{"formula": "Hf2Pt2GaBi", "case": "(110) film, about 9 Å thick", "xc": "DFT-r2SCAN", "workfunction [eV]": 4.11}
{"formula": "Bi2SbTe (10-10)", "sg": "R-3m, #166", "case": "8.0 Å thick film", "xc": "MS0", "remark": "doubtful", "mean density of states in a window of roughly ±0.2 eV centred on EF [states/eV per atom]": 0.469}
{"formula": "Pd2Ge", "sg": "P31m", "case": "Bi substituting for Ge (site 1 of 2), 1 in 9", "xc": "DFT-HSE06", "remark": "doubtful: it includes the strain energy of another functional's geometry", "substitutional energy [eV]": 1.77}
{"formula": "NbWTi2O8", "sg": "Cmm2", "case": "neutral Nb-on-Ti antisite (site 2 of 2), 24-atom cell", "xc": "r2SCAN+rVV10", "mean density of states in a window of roughly ±0.4 eV centred on EF [states/eV per atom]": 0.377}
{"formula": "CHf2Ni (001)", "sg": "Cmcm, #63", "case": "5.1 Å thick film", "xc": "DFT-HSE06", "workfunction [eV]": 3.80}
{"formula": "Hg2ZnSTe2", "sg": "P3m1", "case": "Cu substituting for Hg (next to 4 Te), 1 in 8", "xc": "DFT-r2SCAN", "remark": "doubtful: the moment doesn't fit the electron count, so bands are partly filled on this k-mesh", "computed gap between the highest occupied and lowest unoccupied levels [eV]": 0.000}
{"formula": "Au2Cu2LiZr", "sg": "Imm2, #44", "xc": "MACE-MPA-0 (machine-learned potential)", "volume [Å^3/atom]": 16.6}
{"formula": "CoInNi2Sb (11-20)", "sg": "P-6m2, #187", "case": "6.2 Å thick film", "xc": "PBEsol+DMFT", "largest lasting magnetic moment of any d shell in the paramagnetic regime [μB]": 0.603, "max. instantaneous d moment [μB]": 1.468, "quasiparticle mass renormalization": 1.732}